Tl3AsSe2S [Cm] / PBE / smallest first-neighbour distance of thallium 3.010 Å / first-shell Tl bond distance (max.) 3.500 Å